DFT-PBEsol predicts that Y4Zn4AlPb in P4/m (-1.6% biaxial strain in the (100) plane) has a volume per atom of 21.3 Å^3/atom.